Calculations on Ti4S2Se5Te (space group P3m1, trigonal) with r2SCAN meta-GGA yield a density of states within about 0.4 eV of the Fermi level of 0.338 states/eV per atom. Calculations on CuAuLi8 (space group I41/a, tetragonal) with HSE06 hybrid DFT yield a density of states within about 0.4 eV of the Fermi level of 0.321 states/eV per atom. Calculations on CuRuTa2 (space group P4/mmm, tetragonal) with r2SCAN meta-GGA yield a density of states within about 0.4 eV of the Fermi level of 0.815 states/eV per atom. Calculations on Ti5NbCo6 (space group Immm) with r²SCAN+rVV10 yield a density of states within about 0.4 eV of the Fermi level of 0.808 states/eV per atom.